Simulation summary

formula  case  method  remark  outward kinetic energy left to the Si once it has escaped (estimated after a recoil of 6.834 eV) [eV]  outward kinetic energy left to the Si once it has escaped (estimated after a recoil of 7.073 eV) [eV]  outward kinetic energy left to the Si once it has escaped (estimated after a recoil of 7.577 eV) [eV]  outward kinetic energy left to the Si once it has escaped (estimated after a recoil of 8.694 eV) [eV]
bare Si(111), with adatoms and rest atoms (2×2)  recoil ejection of Si from the surface, kick along the outward normal to the Si atom, which has 4 Si-Si bonds to the surface and is outermost, 1.54 nm² cell at 0 K  r2SCAN molecular dynamics  not checked against measurements  0.22  0.59  1.22  2.43